First-principles data

| Crystal | Space group | System | experiment | Method | Remark | Result |
|---|---|---|---|---|---|---|
| PdSb2 | Pa-3 | - | density = 8.625 g/cm³ (pyrite, 298 K) | r²SCAN+rVV10 | - | D_calc 8.48 g/cc; E_compound − E_competing phases -55 meV/atom; atomization energy per atom 3.70 eV per atom; density of states at the Fermi level 0.29 per eV per atom |
| Se4 Sn1 Zn2 | I-42m | - | - | an optimally tuned hybrid with spin-orbit coupling | - | calculated electronic band gap 2.25 eV |
| B3 beryllium telluride | - | temperature: 300 | - | Boltzmann equation in r²SCAN | - | average lattice thermal conductivity at 300 K (r2SCAN) 77.8 W/mK; lattice thermal conductivity along the least conductive direction at 300 K (BTE, r2SCAN) 77.82 W/mK; ratio of largest to smallest principal lattice thermal conductivity at 300 K from the phonon Boltzmann equation at the r²SCAN level 1.00; average phonon linewidth-to-frequency ratio at 300 K from the Boltzmann transport equation with r2SCAN 0.23 %; relative coherence contribution to the lattice thermal conductivity at 300 K (BTE, r2SCAN) 0.23 % |
| Ba2Lu2O5 | Ima2 | - | - | HSE06 | - | calculated electronic band gap 3.80 eV |
| full-Heusler Ni2NbGa | - | - | - | r²SCAN | - | shear modulus 49 GPa; E-modulus 137 GPa |
| chalcopyrite silver aluminum disulfide | - | - | density = 3.94 g/cm³ (chalcopyrite) | r²SCAN+rVV10 | - | D_calc 3.94 g/cc; E_compound − E_competing phases -61 meV/atom; atomization energy per atom 4.17 eV per atom |
| CaMgGeO4 | Pnma | temperature: 300 | - | HSE06 | - | highest principal lattice thermal conductivity at 300 K from the Peierls–Boltzmann equation with the HSE06 hybrid functional 6.98 W/mK; average isotopically pure lattice thermal conductivity at 300 K (BTE, HSE06) 6.10 W/mK; four-phonon scattering fraction for heat-carrying phonons at 300 K (BTE, HSE06) 3.4 %; phonon mean free path at 50% cumulative lattice thermal conductivity at 300 K (BTE, HSE06) 37.3 nm; κ_ph(300 K) along a from HSE06 Boltzmann transport calculations 4.53 W/mK; HSE06 phonon thermal conductivity in the b direction at 300 K from Boltzmann transport theory 6.52 W/mK |
| B1 Ni1 Rh1(112) surface | Pnma | no spin | - | r²SCAN | - | γ_surf 2.15 J/m² |
| calcite CaCO3 | R-3c | - | bulk modulus = 76.8 GPa (calcite) | r²SCAN | - | compression modulus 83 GPa |
| Ag2 Be1 Sn1 Te4 | I-4 | - | - | a photodiode's simulation (drift-diffusion, with HSE06's gap and carriers and r²SCAN's spectrum) | - | photodetector bandwidth 32.81 GHz; bandwidth-efficiency product 32.13 GHz; photocurrent density at saturation 8755.9 A/cm² |
| Pd2 Pr1 Sn4(101) surface | Pnma | - | - | r²SCAN+rVV10 | - | γ_surf 0.90 J/m² |
| ordered MgTe0.25S0.75 | R3m | - | - | r²SCAN | - | r2SCAN electronic dielectric constant 4.18 |
| CaMn(CO3)2 | R-3 | - | - | PBEsol+DMFT at 600 K with no U on the anions | - | E(α = 5 μm⁻¹) in DMFT (insulator) 4.4 eV; DMFT-calculated linear absorption coefficient for 633 nm light 0.0 per μm; reflectivity at 633 nm (DMFT) 8 %; paramagnetic band gap in the DMFT optical calculation 4.2 eV; DMFT-calculated solar absorptivity at a film thickness of 200 nm 0.0 % |
| Sc4 Te3(201) surface | Cmmm | - | - | r²SCAN | - | γ_surf 0.35 J/m² |
| yttrium vanadate | I41/amd | temperature: 300, grain: 20 | thermal conductivity = 9.5 W/(m K) (single crystal, along c, undoped, approximate literature average) | Boltzmann equation in PET-MAD, on a structure that the potential relaxed and DFT didn't | - | average lattice thermal conductivity at 300 K from the Boltzmann transport equation with a machine-learned potential 9.04 W/mK; largest principal value of the lattice thermal conductivity tensor at 300 K (machine learning interatomic potential, phonon BTE) 12.71 W/mK; phonon thermal conductivity κ_ph in the direction where it is lowest, from the Boltzmann equation with an ML potential at 300 K 7.21 W/mK; anisotropy factor κ_lat(max)/κ_lat(min) at T = 300 K from the BTE with MLIP force constants 1.76; average lattice thermal conductivity without isotope scattering at 300 K from the Boltzmann transport equation with a machine-learned interatomic potential 9.06 W/mK; MLIP-BTE average phonon linewidth normalized by frequency at 300 K 1.85 % |
| ZnWO4 | P2/c | - | - | HSE06 with spin-orbit coupling where it matters, at 300 K | - | HSE06 hole DOS mass 6.74 m_e |
| Cu1 Si2 Y1 | C2/m | - | - | r²SCAN | - | magnetization M 0.00 μB/atom |
| LaPdO3 | Pnma | - | - | linear response in r²SCAN | - | electron-phonon coupling parameter λ_el-ph 1.00 |
| Sc4Sb3Se | Cmmm | - | - | the Boltzmann equation for a metal (on r²SCAN's electron-phonon coupling, with PBEsol's spin-orbit correction) | - | conduction-electron mean free path at 300 K calculated with r2SCAN plus any correction for spin-orbit interaction 11.5 nm; ρ_ph(300 K) from r2SCAN with any SOC correction 22.50 micro-ohm cm; r2SCAN square-wire resistivity ρ (w = 8 nm, T = 300 K, any SOC correction included) 38.4 micro-ohm cm; Drude relaxation time at 300 K (r2SCAN, with any spin-orbit correction) 18.2 fs; ratio of the resistivity along the least conductive direction to that along the most conductive 1.07; electrical resistivity due to phonon scattering at 300 K along the least resistive direction 21.56 micro-ohm cm |
| Ag1 Ga1 Ge1 Se4 | I-4 | - | - | r²SCANh | without LO-TO splitting | highest Γ-point phonon frequency 281 cm^-1 |
| ordered Ga0.5Al1.5O3 | P-1 | - | - | r²SCAN+rVV10 | - | E_f -3.04 eV per atom |
| Pd5 Sr4 Zn3(10-1) surface | Pm | - | - | r²SCAN | - | γ_surf 0.65 J/m² |
| As1 Ge5 Y8 | I-4 | - | - | r²SCAN | - | E_f -1.09 eV per atom |
| laitakarite (Bi4Se3) | R-3m | - | - | HSE06 with spin-orbit coupling | - | HSE06 band gap including spin–orbit coupling 0.00 eV; HSE06 topological band gap 0.00 eV |
| pyrochlore Lu2V2O7 | - | - | - | HSE06 | - | calculated electronic band gap 2.09 eV |
| YInS3 | P21/m | - | - | r²SCAN, harmonic | - | highest r2SCAN phonon frequency 404 cm^-1; lowest r2SCAN phonon frequency at zone-boundary points q = G/2 (negative if imaginary) 31 cm^-1; r2SCAN ratio of the top to the bottom of the first phonon gap (1 if gapless) 1; single-axis r.m.s. atomic displacement √⟨u²⟩ of In at T = 0 K (r2SCAN meta-GGA) 0.0442 Å; In phonon band center from r2SCAN 117 cm^-1; ⟨F⟩_In (r²SCAN) 144 N/m |
| Cs1 Cu1 O1 | I4/mmm | - | - | r²SCAN | - | magnetization M 0.00 μB/atom |
| O8 V3 Zn2 | P63mc | - | - | r²SCAN+U with the gap of HSE06, with independent particles | - | thin-film extinction coefficient (k) at λ = 365 nm 0.30; optical constant n of the film at a wavelength of 365 nm 2.29 |
| Fe10 Sc1 Si2 | Immm | - | - | r²SCAN | - | shear modulus 87 GPa; E-modulus 218 GPa |
| silver aluminium telluride | I-42d | - | - | r²SCAN | - | calculated Kane energy E_P of the lowest direct interband transition 3.46 eV |
| MgHg2Cd2Te5 | Cm | - | - | r²SCAN | - | V/N 35.0 Å3/atom |
| Hf4 N3 Sb1 | P63/mmc | - | - | r²SCAN | - | V/N 14.0 Å3/atom |